## Hf2Sn2TeS3Se4, sheet
PBE results
remark: doubtful: the gap is so narrow that the bands may be crossed or inverted
computed energy band gap: 0.13 eV

## GePt$_{2}$SiTi$_{2}$ (space group R3m), +2% biaxial strain in the (11-20) plane, other dimensions held
GLLB-SC results
computed energy band gap: 1.30 eV

## Li2ZnCdP2 (space group P-4m2), -2% uniaxial strain along [100]
HSE06@PBE results
computed energy band gap: 1.71 eV

## w-boron nitride
GFN1-xTB (tight binding) results
computed energy band gap: 9.66 eV
measured: BN (hexagonal, P63/mmc): band gap = 6.4 eV (approximate)

## AlN$_{2}$Y (space group P$\bar{4}$m2)
PBE results
computed energy band gap: 0.83 eV

## S$_{3}$Si$_{2}$Te (space group C2)
LDA results
computed energy band gap: 2.04 eV

## Mo$_{3}$SSe$_{7}$W, two-dimensional crystal, -2% biaxial strain in its plane
GFN1-xTB (tight binding) results
computed energy band gap: 1.72 eV

## Ge$_{3}$O$_{8}$Sn (space group Immm), +2.4% uniaxial strain along [010]
HSE06@PBE results
computed energy band gap: 2.87 eV

## AlAs$_{7}$In$_{6}$ (space group Cm), +0.8% uniaxial strain along [100]
r2SCAN results
computed energy band gap: 0.34 eV

## Al$_{2}$As$_{2}$GaP (space group P3m1), at 1 GPa
HSE06@PBE results
computed energy band gap: 1.90 eV

## AsCa$_{2}$Hg$_{2}$Sb (space group P4mm)
HSE06 results
computed energy band gap: 0.00 eV

## Sc3Y3AlN7 (space group Cm)
r2SCAN results
computed energy band gap: 0.67 eV